- tetragonal ordered Cd₀.₅Zn₀.₅Se in P4̄m2: PET-OMat-S (machine-learned potential) average lattice thermal conductivity at 300 K 6.925 W/m·K, in-plane (⊥ c) lattice thermal conductivity at 300 K 7.145 W/m·K, κ_L,c(300 K) 6.485 W/m·K, mean phonon thermal conductivity κ_ph at 300 K, excluding phonon-isotope scattering 7.083 W/m·K